Computed values

compound & method & r(Cu···P) of the scissile bond in the transition structure [Å] & magnitude of the imaginary vibrational wavenumber at the saddle point, slab kept rigid [cm^-1] & q$_{Bader}$(ads) at the TS [e] & ZPE correction to E$_{a}$,fwd [eV] \\
\hline
reaction Cu(P(CH3)3)(Cp)* → Cu(Cp)* + P(CH3)3* on Al-terminated θ-CuAl2(001) & rev-vdW-DF2 & 2.76 & 71 & -1.34 & -0.01 \\